Ba₂LiAuAs₂ (P-6m2, hexagonal), +1% biaxial strain in the (10-10) plane
functional: DFT-PBEsol
remark: without LO-TO splitting
highest zone-center phonon frequency: 352 cm-1

MgPb₃S₄ (P3m1, trigonal)
functional: hybrid DFT (HSE06)
remark: without LO-TO splitting
highest zone-center phonon frequency: 337 cm-1

beta-BeO, +1.2% biaxial strain in the (100) plane
functional: DFT-PBEsol
remark: without LO-TO splitting
highest zone-center phonon frequency: 950 cm-1
experiment: unstrained BeO (bromellite, P63mc): highest zone-centre phonon = 1097 cm⁻¹ (Raman)

TiRh₅ (Cmmm, orthorhombic), +2% uniaxial strain along [001], other dimensions held
functional: PET-MAD-S 1.6 (machine-learned potential)
remark: without LO-TO splitting
highest zone-center phonon frequency: 239 cm-1